compound  space group  functional  remark  result
HfTaN3  Pnma  DFT-r2SCAN  -  compression modulus 277 GPa
LaWO4 (lanthanum tungsten oxide)  P2/c  r2SCAN+U  -  volumetric mass density 7.80 g/cm³; energy relative to competing phases 48 meV per atom
double perovskite Sr2DyTaO6  -  DFT-HSE06  4f moments left out  net magnetic moment μ 0.00 μB per atom
PbZrO4 (lead zirconium oxide)  I41/a  derived from a search for surface states (r2SCAN)  may differ on a face or cut of like energy  surface-to-bulk band gap ratio (semilocal DFT) 89 %